DFT results

formula, space group, system, functional, remark, result
Rh7Cd, Fm-3m, -, PBEsol, -, Poisson's ratio (Voigt–Reuss–Hill average) 0.282; polycrystalline longitudinal sound velocity 5.931 km/s; polycrystalline shear wave velocity 3.269 km/s; elastic-constant Debye temperature T_D 449.5 K
C32H34N2O2S2, P-1, -, rVV10, doubtful: the cell isn't fully relaxed, formation energy per atom -0.17 eV/atom
Y2FeCoGe4, C2, +1.5% biaxial strain in the (001) plane, r²SCAN, -, mean density of states in a window of roughly ±0.4 eV centred on E_F 0.676 states/eV per atom; total energy per atom referenced to zero strain 3.648 meV per atom; half-trace of the in-plane stress tensor (compression negative) 2.274 GPa
Ti2MoGe6, C222, -0.5% biaxial strain in the (001) plane, r²SCAN, -, longest Mo–neighbour distance in the first coordination sphere 2.820 Å; perpendicular strain ε_⊥ along the (001) normal 0.165 %
ordered Ge2.5Si0.5C2, Imm2, at 3 GPa, r²SCAN, -, cell length a 3.016 Å; cell parameter along the b axis 3.558 Å; length of lattice vector c 25.25 Å; volumetric mass density 5.384 g/cm^3; mean nearest-neighbor separation 1.968 Å; shortest Ge–X distance (X in the first shell) 1.908 Å
Ga4AlInN6, Cmmm, -1.6% uniaxial strain along [001], HSE06, -, "calculated direct gap E_g,dir 2.578 eV; total energy per atom referenced to zero strain 2.150 meV per atom; σ (uniaxial, tension positive) -4.344 GPa"
Rb3TaS4, I-43m, -, rMGGAC, -, harmonic average of the effective mass of holes over crystal directions 1.812 mₑ
Zr3Au2In, P4/mmm, -, r²SCAN, -, formation energy per atom -0.51 eV/atom